Computed values

Cd₄Te₂SeS (space group I-42m) / r2SCAN / V/N 31 A^3/atom